{"formula": "CO2 adsorbed on bare Cu(111)", "case": "coverage 1.14 per nm², intact", "xc": "r2SCAN+rVV10", "shortest nonbonded distance from O of the adsorbed species to Cu of the substrate surface [Å]": 3.10, "maximum change in C–O bond length upon adsorption [Å]": 0.002}